Within PET-OMat-S (machine-learned potential), SiC7 (space group P-43m) is found to have a lowest optical phonon at the zone centre (negative if imaginary) of 519.9 cm⁻¹.